Calculated properties

Ge2SnS4 [C2/m] | MS1 | formation energy -0.21 eV per atom
LaScRu [P4/nmm] | DFT-PBEsol | volume 22.5 Å³ per atom